First-principles data

With PET-MAD-S 1.6 (machine-learned potential), we obtain for Zn3MgO4 (P3m1, trigonal) (-1.5% equibiaxial strain in (0001)) a strain energy per atom of 3.734 meV per atom and an average in-plane normal stress (+ tensile, − compressive) of -3.428 GPa.
Calculations on Ga2In3P3As2 (Imm2, orthorhombic) (+0.75% equibiaxial strain in (010)) with SevenNet-0 (machine-learned potential) yield a strain energy per atom of 0.878 meV per atom and an average in-plane normal stress (+ tensile, − compressive) of 0.742 GPa.
With GFN1-xTB (tight binding), we obtain for Ga4AlP5 (R3m) (+2.25% shear strain between [11-20] and [1-100]) a strain energy per atom of 1.489 meV per atom and a tangential stress of 0.954 GPa.
With PBE, we obtain for yttrium sesquichloride (C2/m, monoclinic) (+3.6% equibiaxial strain in (001)) a strain energy per atom of 6.533 meV per atom and an average in-plane normal stress (+ tensile, − compressive) of 1.334 GPa.
Calculations on SnRuSr2O6 (I4/m, tetragonal) (under uniaxial strain of +1.2% in the [100] direction) with MACE-MPA-0 (machine-learned potential) (remark: not the ground state) yield a strain energy per atom of 0.870 meV per atom and an applied uniaxial stress (σ > 0 for tension) of 1.747 GPa.
With EAM (force field), we obtain for Ag2Cu2Al (R3m) (+1.6% biaxial strain in the (0001) plane) a strain energy per atom of 4.117 meV per atom and an average in-plane normal stress (+ tensile, − compressive) of 2.619 GPa.
Calculations on Hg2SSe (P3m1, trigonal) (under uniaxial strain of +1% in the [0001] direction) with PBE yield a strain energy per atom of 0.516 meV per atom and an applied uniaxial stress (σ > 0 for tension) of 0.577 GPa.
With PBE, we obtain for rock-salt lead telluride (Fm-3m, cubic) (under uniaxial strain of +1.5% in the [001] direction) a strain energy per atom of 2.407 meV per atom and an applied uniaxial stress (σ > 0 for tension) of 1.427 GPa.